- zirconium nitride [P6<sub>3</sub>/mmc]: AM05 calculated bandgap energy 0.00 eV; vs expt.: ZrN (NaCl type, Fm-3m): band gap 0 eV (a metal, no gap)
- ScGe<sub>2</sub>SbSe<sub>5</sub> [P3m1]: GW (G0W0@PBE) calculated bandgap energy 0.90 eV
- Cd<sub>5</sub>S<sub>3</sub>Se<sub>2</sub> [R3m], biaxially strained by +2% in the (0001) plane, cell otherwise fixed: PBE0 calculated bandgap energy 2.23 eV
- InGa5N6 [Cm], +3% uniaxial strain along [001], other dimensions held: DFT-LDA calculated bandgap energy 1.16 eV